Calculated properties

ZrCuAs2 (space group P4/nmm), He_i; r²SCAN (remark: in a cell of 16 atoms); Eb of one added He atom: -2.49 eV; excess volume of the cell with one added He atom over the pristine cell: 10.1 Å³
TiGe (space group Pnma), He_i; r²SCAN; Eb of one added He atom: -3.56 eV; excess volume of the cell with one added He atom over the pristine cell: 8.0 Å³; Δμ_tot of the cell upon incorporation of a single He atom: 0.00 Bohr magnetons